| Crystal | Symmetry | Theory | Heat of formation [eV per atom] |
|---|---|---|---|
| In3GaAl2P6 | C222 | SevenNet-l3i5 (machine-learned potential) | -0.4 |